In$_{5}$AlP$_{5}$As [P3m1] (+2.4% uniaxial strain along [1-100]) was studied in PBEsol, where its electron effective mass equals 0.05 electron masses.